ScIr2NiB (P4/mmm) by SevenNet-0 (machine-learned potential) => heat of formation -0.62 eV atom⁻¹
MoNi3 (Pm-3n) by LDA (remark: doubtful: it includes the strain energy of another functional's geometry) => heat of formation -0.06 eV atom⁻¹
CaLaCd$_{2}$Si$_{2}$ (Imm2, #44) by HSE06 => heat of formation -0.42 eV atom⁻¹
BaN$_{6}$ (Fddd, #70) by LDA (remark: doubtful: it includes the strain energy of another functional's geometry) => heat of formation -0.44 eV atom⁻¹ [expt.: BaN6 (P21/m): formation enthalpy -22 kJ/mol]
ordered Al$_{0.25}$Ga$_{0.75}$Sb$_{0.75}$As$_{0.25}$ (Pm, #6) by r2SCAN => heat of formation -0.27 eV atom⁻¹
KLa$_{2}$TaS$_{4}$O$_{2}$ (P$\bar{1}$, #2) by PBEsol => heat of formation -2.17 eV atom⁻¹
HfSi$_{2}$S$_{6}$ (P$\bar{3}$1m, #162) by LDA (remark: doubtful: it includes the strain energy of another functional's geometry) => heat of formation -0.97 eV atom⁻¹
SrHfIrAl (F$\bar{4}$3m, #216) by r2SCAN => heat of formation -0.20 eV atom⁻¹
Zr$_{2}$TiS$_{3}$H$_{3}$Br$_{3}$ (Cm, #8) by MACE-MPA-0+D3(BJ) (machine-learned potential) => heat of formation -1.26 eV atom⁻¹
ordered In$_{0.8}$Al$_{0.2}$N (I$\bar{4}$m2, #119) by PBEsol => heat of formation -0.24 eV atom⁻¹
MgGa$_{2}$SnO$_{6}$ (P$\bar{3}$m1, #164) by LDA (remark: doubtful: it includes the strain energy of another functional's geometry) => heat of formation -2.16 eV atom⁻¹
Cs$_{2}$RuZnC$_{6}$N$_{6}$ (Fm$\bar{3}$m, #225) by PBEsol => heat of formation -0.16 eV atom⁻¹